Calculated properties

Crystal, System, Theory, Remark, Result, experimental value
"AlN(10-10), with one OH on each top Al and one H on each top N, after replacing 6.5 OH per nm² by Cl", "reaction OH(surface) + 1/2 Cl2(g) → Cl(surface) + 1/2 O2(g) + 1/2 H2(g), 0.93 nm² supercell", HSE06//r²SCAN+rVV10, not checked against measurements; the starting surface has a lower form, "coverage-averaged reaction energy, 0 → this coverage 1.61 eV", -
Si(100)-(2×1):H with one H bonded to each Si of every dimer, "band of the wag of CH2 bonded to C and N (mixed with the umbrella of CH3 bonded to C; 3 modes per cell) at the reacting site after the step Si-H* + Hf(NEtMe)4 → Si-Hf(NEtMe)3* + HNEtMe, 1.2 nm² surface cell", GGA-PBEsol, "not checked against measurements; the product may have lower forms; rough, from few k-points", "integrated IR absorption intensity per cell, summed over both in-plane polarisations 55 km/mol", -
one adsorbed Co atom on an Pd(100) substrate, -, GGA-PBEsol, -, ΔE_ex (exchange with a surface atom) -0.069 eV, -
α-quartz SiO2(0001) surface with a geminal silanol density of 9.7 nm⁻², "ordered monolayer of the aminosilane C12H29NSi (O-H* + R-SiMe2(NMe2) → O-SiMe2R* + HNMe2, R = octyl), Γ = 3.25 molecules nm⁻², 2/cell", optB88-vdW on rev-vdW-DF2 geometries, not checked against measurements, reaction energy per molecule relative to the uncoated surface and gas-phase molecules (negative = favorable) -1.07 eV, -
gas-phase dissociative electron attachment e⁻ + SiCpH → SiH + Cp⁻, -, ωB97M-V//ωB97X-D3(BJ), not checked against measurements, thermochemical threshold at 0 K 1.35 eV, -
atomic phosphorus adsorbed as a layer on Pt(111), supercell area of 1.29 nm², r²SCAN+rVV10//rev-vdW-DF2, -, "average formation energy per adsorbate at a coverage of 0.8 nm⁻², relative to gas-phase PH3 and H2 -2.55 eV; average formation energy per adsorbate at a coverage of 2.3 nm⁻², relative to gas-phase PH3 and H2 -2.42 eV; average formation energy per adsorbate at a coverage of 4.7 nm⁻², relative to gas-phase PH3 and H2 -2.29 eV; average formation energy per adsorbate at a coverage of 5.4 nm⁻², relative to gas-phase PH3 and H2 -2.17 eV; average formation energy per adsorbate at a coverage of 6.2 nm⁻², relative to gas-phase PH3 and H2 -2.02 eV; average formation energy per adsorbate at a coverage of 7.0 nm⁻², relative to gas-phase PH3 and H2 -1.89 eV", -
borosilicate glass with four B to 15 Si (modelled as Si30B8O72), "reaction B-O + HF → B-F + H-O of one molecule with one B-O bond, at one 1.36 Å bond picked as typical, with the attacked B bonded to 3 O, and the leaving O to 1 B and 1 Si at an angle of 143° to the bond, with the molecule beside it, before it reacts", r²SCAN+rVV10, the glass is a bond-switching model, Bader charge on the attacked B atom 2.44 e; Bader charge on the leaving O atom -1.63 e; Bader charge on the F atom of the molecule -0.78 e; q_Bader(transferred H) 0.75 e, -
HCl on amorphous HfO2 (6.7 F per nm²), "coverage 0.84 per nm², reacted: split into Cl (on Hf) and H (on O), 1 Cl-H bond opened", HSE06-D3//r²SCAN+rVV10, "not checked against measurements; one small patch, and a learned potential made the glass; the surface is metastable, as it has a lower form; other products may be lower", reactive adsorption energy relative to the gas-phase molecule (negative = exothermic) -1.50 eV, -
"H-covered Si(001)-2×1, with its top three layers of Ge", "reaction H* + H* → H2(g) (recombinative desorption) at the two atoms of one dimer (Ge-H and Ge-H), 2.36 nm² supercell", transition-state theory on HSE06-D3(BJ)//r²SCAN+rVV10 with a ωB97M-V cluster correction, r2SCAN+rVV10 missed its lab check on barriers; a higher saddle may lie on the way; other bonds change too; the surface rearranged as it relaxed, log10 k (k in s⁻¹) at 400 °C -4.6; log10 k (k in s⁻¹) at 600 °C -0.4; log10 k (k in s⁻¹) at 800 °C 2.3; log10 k (k in s⁻¹) at 1000 °C 4.1, -
gas-phase dissociative electron attachment e⁻ + PMe2(NHtBu) → PMe2 + NHtBu⁻, -, B2GP-PLYP-D3(BJ)//ωB97X-D3(BJ), not checked against measurements, thermochemical threshold at 0 K 2.47 eV, -
GaH⁺ + O + 2e⁻ channel in electron ionization of gaseous Ga(O)H, -, ωB97M-V//ωB97X-D3(BJ), not checked against measurements, thermochemical threshold at 0 K 12.61 eV, -
Σ41 (443)[1-10] symmetric tilt grain boundary in CsCl-type RhAl, -, r²SCAN, not checked against measurements; a lower structure may exist, GBE (grain boundary energy) 1.682 J/m^2; GB excess volume per unit area 0.51 Å, -
aqueous cleavage of the Si-O bond of Si(CH2SiH3)(OH)2-OSiH3 (a cluster model of a low-k film or a silane's monolayer) by water, "pure water, 3 explicit water molecules added, via the associative pathway", ωB97M-V/C-PCM//B3LYP-D4, this method missed its lab check, "overall free-energy barrier ΔG‡ (25 °C, largest climb from the reactants or any earlier minimum) 108.2 kJ mol⁻¹; base-10 logarithm of the per-bond Eyring rate (s⁻¹) in neat water at 25 °C -6.2", -
Al(CH3)2Cl on Al-terminated Al3Ti(110), -, detailed balance with unit sticking on r²SCAN+rVV10//rev-vdW-DF2, "the same calculation in rev-vdW-DF2 missed its lab check on binding energies; an adsorbate has partly split; some starts fell apart, so it may be short-lived", log10 of the desorption rate constant in s⁻¹ at 200 °C 6.1; log10 of the desorption rate constant in s⁻¹ at 300 °C 8.0; log10 of the desorption rate constant in s⁻¹ at 400 °C 9.3, -
zincblende SiC, substitutional B on the C site, DD-RSH-CAM, a lower state may be missing; this method missed its lab check, (+/0) level relative to the valence band maximum 0.36 eV; (+/0) level's depth below the conduction band minimum 2.08 eV; (0/−) level relative to the valence band maximum 0.85 eV; (0/−) level's depth below the conduction band minimum 1.60 eV, "SiC (3C, F-43m): defect level above the valence band = 0.3 eV (for B, acceptor, shallow level), defect level above the valence band = 0.735 eV (for B, 300 K, acceptor)"
an SnS-type monolayer of SnS, "at -1% biaxial strain, uniform polarization reversal at fixed lattice", r²SCAN+rVV10, not checked against measurements, switching energy barrier 79.32 meV per 4-atom cell, -